{"compound": "monoclinic B2Ni2Tc", "space_group": "C2/m", "method": "r²SCAN", "E_f [eV/atom]": -0.27}
{"compound": "SrZnSn5", "space_group": "I4/mmm", "method": "r²SCAN", "E_f [eV/atom]": -0.14}
{"compound": "orthorhombic AlCo2La", "space_group": "Pmmn", "method": "r²SCAN", "E_f [eV/atom]": -0.20}
{"compound": "rhombohedral ordered BaSn0.5Ge0.5O3", "space_group": "R-3m", "method": "r²SCAN", "E_f [eV/atom]": -2.45}
{"compound": "orthorhombic FeScSi", "space_group": "Pnma", "method": "r²SCAN", "E_f [eV/atom]": -0.61}
{"compound": "trigonal La2N3Sc", "space_group": "P3", "method": "r²SCAN", "E_f [eV/atom]": -1.66}
{"compound": "tetragonal CuGa3O5", "space_group": "P4/nmm", "method": "r²SCAN", "E_f [eV/atom]": -1.54}
{"compound": "RuWO5", "space_group": "P21/c", "method": "r²SCAN+rVV10", "E_f [eV/atom]": -1.75}
{"compound": "orthorhombic AgNiO5Y2", "space_group": "Pna21", "method": "r²SCAN+U", "E_f [eV/atom]": -2.43}
{"compound": "Mo4RhB4", "space_group": "Amm2", "method": "r²SCAN", "E_f [eV/atom]": -0.47}
{"compound": "tetragonal La2Pd2S5", "space_group": "P42/m", "method": "r²SCAN+rVV10", "E_f [eV/atom]": -1.59}
{"compound": "hexagonal HfO5Ti2", "space_group": "P63/mmc", "method": "r²SCAN+U", "E_f [eV/atom]": -3.19}